La₂CuZnAl₆ [P4mm] by r2SCAN → per-atom electron population of the occupied La(5d) states 2.4, centroid of the occupied La 5d PDOS (EF = 0) -2.30 eV, per-atom electron population of the occupied La(4f) states 0.1, centroid of the occupied La 4f PDOS (EF = 0) -1.76 eV, per-atom electron population of the occupied Cu(3d) states 9.7, centroid of the occupied Cu 3d PDOS (EF = 0) -3.76 eV
YRh3As [I4mm] by r2SCAN → shear modulus μ 54.5 GPa, E-modulus 147 GPa, Poisson ratio (ν) 0.35, density 9.11 g/cm³, K 167 GPa, universal anisotropic index 0.37
Nb₂Co₃Ga [P6₃/mmc] by r2SCAN → shear modulus μ 81.4 GPa, E-modulus 213 GPa, Poisson ratio (ν) 0.31, density 8.72 g/cm³, K 188 GPa, universal anisotropic index 0.24
TiV₃Fe₄ [P4/mmm] by r2SCAN → ε′(633 nm) 2.9, ε″(633 nm) 18
Lu₂Au₂In [P4/mbm] by r2SCAN → position of the reflectivity dip 450 nm, reflectivity at the bottom of the spectral dip 45 %
SrPd₆Si₄ [P-6m2] by r2SCAN → width of the energy range where the principal components of Re ε differ in sign 0.00 eV, interband ε2 averaged over 800–2500 nm 41
RhPdAgIn [F-43m] by r2SCAN → reflectivity at 450 nm 52 %, reflectivity at 550 nm 54 %, reflectivity at 633 nm 56 %, reflectivity at 650 nm 56 %
K₃Np₂PuS₆ [C2/m] by r²SCAN+rVV10 → average K Bader charge 0.80 e, average Np Bader charge 1.89 e, average Pu Bader charge 1.78 e, average S Bader charge -1.33 e